- CaAg2In [P63/mmc, No. 194]: r2SCAN meta-GGA perceptual lightness L* 81, CIELAB red-green coordinate a* 16, colour coordinate b* 9, CIELAB chroma 18